AgCl4Cs5 (No. 139), +1.6% uniaxial strain parallel to [001] by r2SCAN → lowest optical phonon at the zone centre (negative if imaginary) 15.71 cm⁻¹
CaCsP (No. 129), +1% equibiaxial strain in (001), other strain components zero by r2SCAN+D4 → lowest optical phonon at the zone centre (negative if imaginary) 48.54 cm⁻¹, mean electronic relative permittivity 5.249, long-wavelength refractive index (mean over directions) 2.291, birefringence (extraordinary less ordinary index) -0.056